{"compound": "H-terminated Si0.5Ge0.5(100)-(2×1) surface with one H per dimer atom", "system": "etch step (*Ge)(*GeH)(*Si)SiH + H2O(g) → (*Ge)(*GeH)(*Si)Si(OH) + H2(g) (H2O replacing H), at a site where one Si atom starts bonded to H at 1.49, Si at 2.36, Ge at 2.40, Ge at 2.45 Å, 1.22 nm² cell", "method": "r2SCAN+rVV10", "remark": "this method missed its lab check on barriers; one random arrangement of the alloy", "E_a from the adsorbed state [eV]": 1.57, "transition-state energy vs. reactants at infinite separation [eV]": 1.32, "barrier for the reverse step, starting from the adsorbed products [eV]": 2.00, "maximum energy climb along the path through desorption, from any state to a later one [eV]": 1.57}
{"compound": "a-HfO2 with a surface OH coverage of 6.7 per nm²", "system": "reaction C6H5S* + H2O → PhSH + OH* at a full inhibitor layer of benzenethiol (bound by PhSH + OH* → C6H5S* + H2O; 4.2 per nm²), 1.19 nm² cell", "method": "HSE06-D3(BJ)//r2SCAN+rVV10", "remark": "r2SCAN+rVV10 missed its lab check on layers' densities and losses; a higher saddle may lie on the way; an unconfirmed saddle; one patch of a glass that a learned potential made; the top comes before the co-reactant splits", "activation barrier relative to the adsorbed state [eV]": 1.29, "E_TS − E(separated reactants) [eV]": 0.30}
{"compound": "B/P co-doped amorphous silica (3 B and 2 P per 14 Si, Si28B6P4O75 supercell)", "system": "reaction P-O + H2O → P-OH + H-O of one molecule with one P-O bond, at the bond with the lowest transition state found", "method": "r2SCAN+rVV10", "remark": "barely checked against measurements; the glass is a bond-switching model; probably about 0.2 eV too low, to judge by coupled cluster on molecules; a higher saddle may lie on the way; the H passes by way of another atom; includes the molecule's move from another atom, where it may react more easily", "energy barrier relative to the most stable pre-reaction complex at the bond [eV]": 1.26}
{"compound": "clean Si(001)-2×1 with rebonded SB steps", "system": "reaction SiH4(g) → SiH3* + H* (dissociative adsorption) at two neighbouring rebonded atoms at a step's foot (bare Si and bare Si), 4.73 nm² cell", "method": "r2SCAN+rVV10", "remark": "this method missed its lab check on barriers; the steps were kept buckled, though a level form with spins is lower in some methods", "E_a from the adsorbed state [eV]": 0.15, "saddle-point energy relative to the separated reactants [eV]": -0.29}
{"compound": "a-SiO2 surface with OH coverage of 4.1 nm⁻²", "system": "etch step (*O)2SiF2 + NH3(g) → (*O)SiF2(NH2) + *OH (NH3 breaking the Si-O back bond; once the site has reacted with 1 HF), at the Si that starts bonded to F at 1.57, F at 1.58, O at 1.59 and O at 1.61 Å, whose 1.59 Å bond breaks, 1.45 nm² cell", "method": "HSE06-D3(BJ)//r2SCAN+rVV10", "remark": "r2SCAN+rVV10 missed its lab check on barriers; a higher saddle may lie on the way; one patch of a glass that a learned potential made; one site of one small amorphous model; other bonds change too; the saddle covers only part of the step; the surface is metastable, as it has a lower form", "E_a (from the adsorbed state) [eV]": 1.44, "relative TS energy (separated reactants = 0) [eV]": 0.64, "back-reaction barrier [eV]": 0.67}
{"compound": "clean W(110)", "system": "reaction HCOOH → CHO2* + H* (by C-H scission), 1.13 nm² cell", "method": "r2SCAN+rVV10", "remark": "this method missed its lab check on barriers", "activation barrier relative to the adsorbed state [eV]": 0.47, "E_TS − E(separated reactants) [eV]": -1.64}
{"compound": "fluorinated wurtzite ZnO(10-10), with 11.9 F per nm²", "system": "ligand transfer F* + GeCl4 → Cl* + GeFCl3, which hands Cl to a top Zn atom (originally bonded to 4 F and 1 O), 1.34 nm² cell", "method": "r2SCAN+rVV10", "remark": "this method missed its lab check on barriers; the surface is metastable, as it has a lower form", "E_a from the adsorbed state [eV]": 0.51, "transition-state energy vs. reactants at infinite separation [eV]": -0.06, "barrier for the reverse step, starting from the adsorbed products [eV]": 0.91, "maximum energy climb along the path through desorption, from any state to a later one [eV]": 0.51}
{"compound": "clean GaN (11-20) facet", "system": "reaction H2O(g) → OH* + H* (dissociative adsorption; OH goes to the Ga atom and H to the N atom) at two bonded surface atoms (bare Ga and bare N), 1.14 nm² cell", "method": "rev-vdW-DF2//r2SCAN+rVV10", "remark": "r2SCAN+rVV10 missed its lab check on barriers", "E_a from the adsorbed state [eV]": 1.10, "saddle-point energy relative to the separated reactants [eV]": -0.32, "reverse barrier height E_b,rev [eV]": 1.17}
{"compound": "2×1 H/Si(001) surface with one Sb atom dimerized with the first atom", "system": "reaction H* + H* → H2(g) (recombinative desorption) at neighbouring atoms of two dimers in one row (Si-H and Si-H), no H on Sb, 2.36 nm² cell", "method": "RPBE//r2SCAN+rVV10", "remark": "r2SCAN+rVV10 missed its lab check on barriers", "activation energy [eV]": 2.14, "ΔE‡_rev (adsorbed products) [eV]": 0.03, "overall barrier height, largest energy difference between any state and a later, higher one, counting desorption [eV]": 2.14}
{"compound": "hydroxylated (-111) surface of monoclinic ZrO2, with 4.5 bridging OH groups per nm²", "system": "reaction HfCl4 → HfCl3* + Cl*, 1.33 nm² cell", "method": "HSE06-D3(BJ)//r2SCAN+rVV10", "remark": "r2SCAN+rVV10 missed its lab check on barriers; an unconfirmed saddle; includes a rearrangement of the surface; the saddle may be that of another motion", "activation barrier relative to the adsorbed state [eV]": 1.34}
{"compound": "clean Ru(0001)", "system": "reaction C2H5S* + H2 → EtSH + H* at a full inhibitor layer of ethanethiol (bound by EtSH → C2H5S* + ½ H2; 6.3 per nm²), 1.57 nm² cell", "method": "RPBE//r2SCAN+rVV10", "remark": "r2SCAN+rVV10 missed its lab check on layers' densities and losses; a lower path may exist", "activation barrier relative to the adsorbed state [eV]": 1.12, "E_TS − E(separated reactants) [eV]": 1.15, "largest E_a from a path minimum [eV]": 1.01}
{"compound": "Cu(111) with a terrace F coverage of 1.1 nm⁻²", "system": "etch step *CuF + *F → CuF2(g) (the Cu is an adatom, and takes F from the terrace), 0.88 nm² cell", "method": "r2SCAN+rVV10", "remark": "not checked against measurements; a higher saddle may lie on the way", "activation energy [eV]": 0.26, "barrier for the reverse step, starting from the adsorbed products [eV]": 0.58}
{"compound": "amorphous WO3 slab with a surface OH density of 4.1 per nm², modeling the native oxide on tungsten", "system": "reaction O-H* + Ru(EtCp)(NC4H4) → O-Ru(NC4H4)* + EtCpH (Ru(EtCp)(NC4H4) = (ethylcyclopentadienyl)(pyrrolyl)ruthenium), 1.46 nm² cell", "method": "rev-vdW-DF2//r2SCAN+rVV10", "remark": "r2SCAN+rVV10 missed its lab check on barriers; a lower path may exist; one patch of a glass that a learned potential made", "activation barrier relative to the adsorbed state [eV]": 1.49, "E_TS − E(separated reactants) [eV]": 0.16}
{"compound": "bare anatase TiO2(101)", "system": "ligand transfer O* + SOCl2 → O-SOCl* + Cl*, which hands Cl to a top Ti atom (originally bonded to 5 O), 1.55 nm² cell", "method": "RPBE//r2SCAN+rVV10", "remark": "not checked against measurements", "E_a from the adsorbed state [eV]": 0.89, "transition-state energy vs. reactants at infinite separation [eV]": 0.97, "transition-state energy relative to the final state, E_TS − E_FS [eV]": 1.04, "max_(i<j) (E_j − E_i) along the reaction path [eV]": 0.97}
{"compound": "β-Si3N4(0001) surface terminated with 6.0 OH nm⁻² and 6.0 NH nm⁻²", "system": "reaction O-H* + Ru(EtCp)2 → O-Ru(EtCp)* + EtCpH (Ru(EtCp)2 = bis(ethylcyclopentadienyl)ruthenium), 1.50 nm² cell", "method": "HSE06-D3(BJ)//r2SCAN+rVV10", "remark": "r2SCAN+rVV10 missed its lab check on barriers; the slab has a lower form", "activation barrier relative to the adsorbed state [eV]": 1.93, "E_TS − E(separated reactants) [eV]": 0.98}
{"compound": "amorphous-phase Zn2SiO4", "system": "reaction Si-O + H2O → Si-OH + H-O of one molecule with one Si-O bond, mean over 3 typical bonds", "method": "r2SCAN on r2SCAN+rVV10 geometries", "remark": "barely checked against measurements; a learned potential made the glass; probably about 0.2 eV too low, to judge by coupled cluster on molecules; the search is unsure in glasses with a metal; at some sites the attacked bond doesn't fully break; includes the molecule's move from another atom, where it may react more easily", "energy barrier relative to the most stable pre-reaction complex at the bond [eV]": 1.43}
{"compound": "clean TiN(100) surface", "system": "reaction BuSH → SH* + C4H9* (BuSH = butanethiol), 1.16 nm² cell", "method": "r2SCAN+rVV10", "remark": "this method missed its lab check on barriers", "activation barrier relative to the adsorbed state [eV]": 0.97, "E_TS − E(separated reactants) [eV]": -0.10}
{"compound": "otherwise H-terminated Ge(001)-(2×1)", "system": "reaction SiHCl3(g) → SiCl3* + H* (dissociative adsorption) at the two atoms of one dimer (bare Ge and bare Ge), 2.56 nm² cell", "method": "r2SCAN+rVV10", "remark": "this method missed its lab check on barriers", "E_a from the adsorbed state [eV]": 0.54, "saddle-point energy relative to the separated reactants [eV]": 0.14, "reverse barrier height E_b,rev [eV]": 2.04, "ΔE‡_overall, largest rise from any state to a subsequent one [eV]": 0.54}
{"compound": "RuAl(110) with 9.0 F per nm² on its terrace", "system": "etch step *AlF2 + *F → AlF3(g) (the Al is an adatom, and takes F from the terrace), 1.00 nm² cell", "method": "r2SCAN+rVV10", "remark": "not checked against measurements; other bonds change too; r2SCAN+rVV10's magnetism here may be an artefact", "E_a from the initial state of the path [eV]": 0.68, "barrier for the reverse step, starting from the adsorbed products [eV]": 0.51, "maximum energy climb along the path through desorption, from any state to a later one [eV]": 2.11}
{"compound": "θ-TaN(0001), with a full layer of NH in the places of the next N", "system": "reaction N-H* + HfCl4 → N-HfCl3* + HCl, 0.89 nm² cell", "method": "RPBE//r2SCAN+rVV10", "remark": "r2SCAN+rVV10 missed its lab check on barriers; its electronic state is in doubt", "activation barrier relative to the adsorbed state [eV]": 0.48, "E_TS − E(separated reactants) [eV]": 1.04}
{"compound": "α-AlF3(01-12) at its sixfold site", "system": "ligand transfer F* + SiCl4 → Cl* + SiFCl3, which hands Cl to a top Al atom (originally bonded to 6 F; already with 1 Cl in place of as many F), 1.92 nm² cell", "method": "ωB97M-V//r2SCAN+rVV10", "remark": "r2SCAN+rVV10 missed its lab check on barriers", "E_a from the adsorbed state [eV]": 1.78, "transition-state energy vs. reactants at infinite separation [eV]": 1.15, "barrier for the reverse step, starting from the adsorbed products [eV]": 0.81}
{"compound": "clean AlAs (110) facet", "system": "reaction In (adatom) + Al (top layer) → In (top layer) + Al (adatom) (an adatom's exchange into the top layer), 1.36 nm² cell", "method": "RPBE//r2SCAN+rVV10", "remark": "not checked against measurements", "activation energy [eV]": 1.57, "reverse barrier height E_b,rev [eV]": 0.39}
{"compound": "a-InGaZnO4 with a surface OH coverage of 6.9 per nm²", "system": "reaction O-H* + Ru(tmm)(CO)3 → O-Ru(CO)3(tmm·H)* (Ru(tmm)(CO)3 = tricarbonyl(trimethylenemethane)ruthenium), 1.16 nm² cell", "method": "optB88-vdW//r2SCAN+rVV10", "remark": "r2SCAN+rVV10 missed its lab check on barriers; a lower path may exist; one patch of a glass that a learned potential made; the saddle may be that of another motion; the slab has a lower form", "activation barrier relative to the adsorbed state [eV]": 1.10, "E_TS − E(separated reactants) [eV]": 0.15}
{"compound": "amorphous AlOF model", "system": "ligand transfer F* + SiCl2(CH3)2 → Cl* + SiFCl(CH3)2, which hands Cl to a top Al atom (originally bonded to 4 F and 2 O), 1.39 nm² cell", "method": "HSE06-D3(BJ)//r2SCAN+rVV10", "remark": "r2SCAN+rVV10 missed its lab check on barriers; a higher saddle may lie on the way; one site of one small amorphous model; the barrier may be largely the molecule's release from another site; the starting site has a lower form", "E_a from the adsorbed state [eV]": 1.32, "transition-state energy vs. reactants at infinite separation [eV]": 0.42, "barrier for the reverse step, starting from the adsorbed products [eV]": 1.77, "maximum energy climb along the path through desorption, from any state to a later one [eV]": 1.32}